Calculated properties

[r²SCAN] CeCuGe in P6_3/mmc (remark: without LO-TO splitting): highest zone-center phonon frequency = 216 cm⁻¹
[GGA-PBEsol] ordered Sn0.5Ge0.25Si0.25 in P3m1 (remark: without LO-TO splitting): highest zone-center phonon frequency = 424 cm⁻¹